{"formula": "NiTi2O5", "sg": "No. 63", "xc": "r2SCAN+U shifted to the HSE06 gap", "RI at 589 nm (along a)": 2.27, "refractive index along the b axis at 589 nm": 2.39, "RI at 589 nm (along c)": 2.26}
{"formula": "Mg4PdPt5", "sg": "No. 47", "xc": "r²SCAN", "volume per atom [Å^3/atom]": 15.4}
{"formula": "CeO(SeO4)", "sg": "C2/c", "xc": "r²SCAN", "energy above hull (E_hull) [meV atom⁻¹]": 39, "cohesive energy (E_coh) [eV per atom]": 4.87, "density [g/cc]": 4.11}
{"formula": "La2Au2Zn3", "sg": "No. 12", "xc": "r²SCAN", "plasma energy ħω_p [eV]": 3.74, "root-mean-square Fermi velocity [×10⁵ m/s]": 4.81, "figure of merit ρ0λ [×10⁻¹⁶ Ω m²]": 18.4, "minimum plasma energy ħω_p [eV]": 3.29, "plasma frequency along the direction where it is highest [eV]": 4.08, "ρλ product along the best axis [×10⁻¹⁶ Ω m²]": 16.4}
{"formula": "C12H12BF2N3O", "sg": "No. 2", "xc": "r2SCAN+rVV10", "boron electric field gradient (Vzz) [×10²¹ V/m²]": 0.24, "asymmetry parameter of the electric field gradient at B": 0.28, "B quadrupolar coupling constant CQ (absolute value) [MHz]": 0.237, "B NQR frequency ν_NQR (highest line) [MHz]": 0.120, "oxygen electric field gradient (Vzz) [×10²¹ V/m²]": 12.3, "asymmetry parameter of the electric field gradient at O": 0.31}
{"formula": "Cs2RuCl6", "sg": "No. 225", "xc": "r2SCAN+rVV10", "dNN(Ru–Cl) [Å]": 2.34, "dNN(Cs–Cl) [Å]": 3.58}
{"formula": "BaIr2In3", "sg": "Cmcm", "xc": "r²SCAN", "second-order elastic constant C44 [GPa]": 52.3, "second-order elastic constant C55 [GPa]": 43.7, "second-order elastic constant C66 [GPa]": 2.5}
{"formula": "Ti4AlSnN2", "sg": "No. 187", "xc": "r²SCAN", "dNN(Ti–N) [Å]": 2.09, "dNN(Ti–Al) [Å]": 2.83, "dNN(Ti–Sn) [Å]": 2.91}
{"formula": "NaGa2VO6", "sg": "No. 15", "xc": "r2SCAN shifted to the HSE06 gap", "absorption threshold for vertical transitions at α = 1 μm⁻¹ [eV]": 4.57, "computed absorption edge offset above Eg [eV]": 0.20, "absorption threshold for vertical transitions at α = 10 μm⁻¹ [eV]": 4.89, "direct-transition absorption coefficient α(589 nm) [per μm]": 0.00, "ideal solar cell efficiency η (thickness L = 0.5 μm, direct absorption) [%]": 0.0}
{"formula": "Sc3Zr2", "sg": "R-3m", "xc": "r²SCAN", "plasma energy ħω_p [eV]": 2.79, "root-mean-square Fermi velocity [×10⁵ m/s]": 2.34, "figure of merit ρ0λ [×10⁻¹⁶ Ω m²]": 16.2, "minimum plasma energy ħω_p [eV]": 1.46, "plasma frequency along the direction where it is highest [eV]": 3.26, "ρλ product along the best axis [×10⁻¹⁶ Ω m²]": 12.4}
{"formula": "Tl4SmDy3S8", "sg": "R-3m", "xc": "r2SCAN+rVV10", "in-plane electron effective mass m*ab [m₀]": 1.3, "electron effective mass me* along the c direction [m₀]": 0.75}
{"formula": "CsKPH", "sg": "P3m1", "xc": "r2SCAN+rVV10", "average partial charge on cesium by Bader partitioning [e]": 0.70, "average partial charge on potassium by Bader partitioning [e]": 0.75, "average partial charge on phosphorus by Bader partitioning [e]": -0.86, "average partial charge on hydrogen by Bader partitioning [e]": -0.59}
{"formula": "ordered Cu3Ga0.75Al0.25", "sg": "No. 123", "xc": "r²SCAN", "Cu 3d orbital occupancy per atom": 9.7, "centre of gravity of the occupied Cu 3d states with respect to the Fermi energy [eV]": -3.46, "Ga 4s orbital occupancy per atom": 1.3, "centre of gravity of the occupied Ga 4s states with respect to the Fermi energy [eV]": -7.21, "Ga 4p orbital occupancy per atom": 2.8, "centre of gravity of the occupied Ga 4p states with respect to the Fermi energy [eV]": -4.13}
{"formula": "ScPd2Sb", "sg": "I4/mmm", "xc": "r²SCAN", "ρλ along the worst axis [×10⁻¹⁶ Ω m²]": 57.0}
{"formula": "C11H7N", "sg": "P21", "xc": "r2SCAN+rVV10", "nitrogen electric field gradient (Vzz) [×10²¹ V/m²]": -8.03, "asymmetry parameter of the electric field gradient at N": 0.17, "N quadrupolar coupling constant CQ (absolute value) [MHz]": 3.97, "N NQR frequency ν_NQR (highest line) [MHz]": 3.14}
{"formula": "RbTlAu2S2", "sg": "No. 38", "xc": "r2SCAN+rVV10 shifted to the HSE06 gap", "computed absorption edge offset above Eg [eV]": 0.19, "absorption threshold for vertical transitions at α = 10 μm⁻¹ [eV]": 3.21, "direct-transition absorption coefficient α(589 nm) [per μm]": 1.1, "ideal solar cell efficiency η (thickness L = 0.5 μm, direct absorption) [%]": 19.1}